Computed values

Task: estimate the DFT-HSE06 result for Se substituting for S in La₆SbTe₃S₂ (No. 12) (substitution level 1/6) (remark: doubtful: it includes the strain energy of another functional's geometry).
Answer: ΔE_sub 0.21 eV

Task: estimate the SCAN+rVV10 result for Sn substituting for In (next to 4 As) in In₅As₃S₃ (No. 6) (substitution level 1/15) (remark: doubtful: it includes the strain energy of another functional's geometry).
Answer: ΔE_sub 1.22 eV

Q: What does DFT-HSE06 give for Ir substituting for Cu in Cu₃AsS₄ (No. 215) (substitution level 1/12) (remark: doubtful: it includes the strain energy of another functional's geometry)?
A: The ΔE_sub is 1.45 eV.

Q: What does DFT-PBEsol give for Ag substituting for Zn in CdZnTe₂ (No. 160) (substitution level 1/7) (remark: doubtful)?
A: The ΔE_sub is 1.07 eV.

Q: What does DFT-PBEsol give for Ga substituting for Al (site 1 of 3) in Al₄Zn₃La₂Mg (No. 21) (substitution level 1/12)?
A: The ΔE_sub is -0.11 eV.

Task: estimate the r2SCAN-L result for Co substituting for Ni in NiAl7 (Fm-3m) (1 in 4).
Answer: ΔE_sub 0.30 eV

Q: What does DFT-PBEsol give for vanadium substituting for Ta (site 1 of 3) in InTa₅ (No. 12) (substitution level 1/20)?
A: The ΔE_sub is -0.05 eV.

Task: estimate the DFT-HSE06 result for P substituting for S in Y₄SeS₂ (No. 166) (substitution level 1/8).
Answer: ΔE_sub 0.50 eV

Q: What does PET-OMat-S (machine-learned potential) give for Mn substituting for Cu (site 3 of 3) in Ca2Cu4AlGe3 (C222) (1 in 12)?
A: The ΔE_sub is 0.69 eV.

Q: What does PET-MAD-S 1.6 (machine-learned potential) give for Se substituting for Sb in CuMgSb (No. 36) (substitution level 1/8)?
A: The ΔE_sub is -0.34 eV.

Task: estimate the DFT-PBEsol result for Bi substituting for Mo in MoAl5 (P6322) (1 in 8).
Answer: ΔE_sub 4.41 eV

Task: estimate the r2SCAN+D3(BJ) result for Ba substituting for Mg in MgVI4 (R-3m) (1 in 4).
Answer: ΔE_sub -1.14 eV